DFT (PBE) predicts that orthorhombic BaSiN2 in Cmce has a formation energy of -1.13 eV/atom.